* h-BN [P63/mmc], Al on B's site next to N on B's site, at the measured lattice, charge -1, spin 1/2, about C1 symmetry, nucleus: B with 3 N at 1.48 to 1.50 Å, with the most spin: DD-PBE0 on HSE06 geometries (remark: this charge is never the stable one; a lower, rearranged state exists) a_iso(¹¹B) 43.4 MHz, axial part b of the boron-11 hyperfine tensor (where A∥ = a + 2b) 20.0 MHz, boron-11 quadrupole coupling constant (QCC) 1.53 MHz, net spin within the atom's Voronoi cell 0.321 electrons